Calculated properties

We ran DFT (r2SCAN) on lanthanum silver telluride (LaAgTe) in P4/nmm, no. 129 and found that its lowest optical phonon at the zone centre (negative if imaginary) is 34.67 cm⁻¹.